First-principles data

ωB97M-V//r2SCAN+rVV10 gives atomic F adsorbed on AlN(0001), with three F for every four top Al atoms (1.00 adsorbates per nm²) (remark: not checked against measurements; the slab has an unscreened polarization field; a bond of the surface opens) an adsorption energy (negative if bound) of -2.75 eV and an E_ad referenced to 0.5 F2 of -1.94 eV.
PBEsol predicts that Nb at the Σ11 symmetric tilt grain boundary of bcc Mo with boundary plane (113) and tilt axis [1-10] (0.99 nm² per solute atom) (remark: the same calculation in r2SCAN missed its lab check) has a segregation energy at the most stable site, relative to a substitutional site in bulk Mo (negative = favorable segregation) of -0.52 eV.